Computed values

Crystal, Space group, System, Method, Remark, CBM depth below vacuum [eV]
LaNiSb, No. 216, "(111) surface plane, outermost layer a half-occupied layer of La, subsurface Sb, from the bulk band edges", r²SCAN, -, 1.6
perovskite strontium hafnium sulfide, No. 62, "(010) surface plane, outermost layer S, subsurface Hf, from the bulk band edges", r²SCAN, -, 4.8
Ba2Ca(HPO4)2(H2PO4)2, No. 14, "(011) surface plane, outermost layer BaHO2, subsurface HO, from the bulk band edges", r²SCAN, -, 0.8
Lu2Cu(SO4)2(TeO3)2, No. 2, "(01-1) surface plane, outermost layer O, subsurface O, a half-occupied layer of S, O, O and Lu, from the bulk band edges", HSE, -, 5.9
ordered In0.875Al0.125P, No. 216, "(100) surface plane, outermost layer a half-occupied layer of In, subsurface 4 P, from the bulk band edges", HSE, -, 3.4
RbNaS, No. 129, "(100) surface plane, outermost layer RbNaS, subsurface RbNaS, from the bulk band edges", HSE, -, 0.9
ScInO3, No. 62, "(121) surface plane, outermost layer O, subsurface 3 O, from the bulk band edges", HSE, -, 2.9
strontium germanate, No. 14, "(012) surface plane, outermost layer O, subsurface 3 O, from the bulk band edges", HSE, -, 2.4
silver manganese phosphate, No. 2, "(011) surface plane, outermost layer 4 O, subsurface Mn, from the bulk band edges", HSE, -, 3.8
calcium titanate-type magnesium aluminate, -, "(001) surface plane, outermost layer a half-occupied layer of O, subsurface Al, from the bulk band edges", r²SCAN, -, 1.4
DyBi2O4Br, No. 123, "(102) surface plane, outermost layer O, subsurface O and Bi, from the bulk band edges", r²SCAN, 4f levels left out, 4.2
6H-Ba3Cr2MoO9, -, "(10-10) surface plane, outermost layer 2 O, subsurface Ba2Cr2O2, from the bulk band edges", r2SCAN+U, -, 2.7
La2Zn2O5, No. 62, "(010) surface plane, outermost layer ZnO, subsurface O, from the bulk band edges", HSE, -, 2.0
MnSnGeO6, No. 102, "(101) surface plane, outermost layer O, subsurface GeO, from the bulk band edges", HSE, -, 6.5
La3SbN2, Pmmn, "(011) surface, ending in Sb over 2 La, from the bulk band edges", r²SCAN, -, 2.4
Ag2In2TeS3, No. 5, "(001) surface plane, outermost layer Ag, subsurface Te, from the bulk band edges", r2SCAN+rVV10, -, 4.7
Ca5Si2O8(CO3), No. 14, "(010) surface plane, outermost layer a half-occupied layer of Ca4O2, subsurface CaO2, CaO4, O2C, SiO, Ca2Si2O2, SiO, O2C, CaO4, CaO2, Ca4O2 and CaO2, from the bulk band edges", HSE, -, -0.6
Ba4Zr3TiO12, No. 123, "(101) surface plane, outermost layer a half-occupied layer of BaO, subsurface ZrO2, BaO and TiO2, from the bulk band edges", HSE, -, 2.3
barite-type lead sulfate, -, "(210) surface plane, outermost layer O, subsurface O and PbSO2, from the bulk band edges", HSE, -, 2.9
SrZn2As2, No. 164, "(10-12) surface plane, outermost layer a half-occupied layer of Sr, subsurface Zn, from the bulk band edges", HSE, -, 2.2
barium molybdate, No. 141, "(100) surface plane, outermost layer O, subsurface BaMoO2, from the bulk band edges", r²SCAN, -, 3.3
K2Mo2O7, P-1, "(001) surface, ending in O over K, from the bulk band edges", r²SCAN, -, 2.9
AgCd2AlSe4, No. 121, "(110) surface plane, outermost layer Se, subsurface 2 Cd, from the bulk band edges", r2SCAN+rVV10, -, 4.7
calcium tantalum oxynitride, No. 26, "(100) surface plane, outermost layer O, subsurface Ta, from the bulk band edges", HSE, -, 3.3
ScRhTe, F-43m, "(111) surface, ending in half a plane of Te over Rh, from the bulk band edges", HSE, -, 4.0
α-NbO2, I41/a, "(110) surface, ending in O over O and Nb, from the bulk band edges", HSE, -, 4.2
BaAg2SnTeSe3, P1, "(01-1) surface, ending in half a plane of Ba over Se, from the bulk band edges", r2SCAN+rVV10, -, 2.9
BaAu2Se2, No. 141, "(001) surface plane, outermost layer Se, subsurface a half-occupied layer of Ba and 2 Au, from the bulk band edges", HSE, -, 2.9
lanthanum sulfate, No. 15, "(001) surface plane, outermost layer a half-occupied layer of O, subsurface O, from the bulk band edges", HSE, -, 1.1
Ru2Ge3, No. 116, "(102) surface plane, outermost layer Ge, subsurface Ge and Ge, from the bulk band edges", HSE, -, 3.6
Bi2TiO5, No. 62, "(101) surface plane, outermost layer O, subsurface Ti and 2 O, from the bulk band edges", r²SCAN, -, 2.8
Cd2SeS, P3m1, "(10-10) surface, ending in CdSe over CdS, from the bulk band edges", HSE, -, 4.7